Simulation summary

According to ωB97M-V//ωB97X-D3(BJ), the dissociation of gaseous Pt(PF3)4 into Pt(PF3)3 and PF3 (remark: not checked against measurements) has a bond dissociation energy D_0 of 1.26 eV.
According to r2SCAN-D4//ωB97X-D3(BJ), the dissociation of gaseous Ba(OH)2 into Ba(OH) and OH (remark: not checked against measurements) has a bond dissociation energy D_0 of 4.43 eV.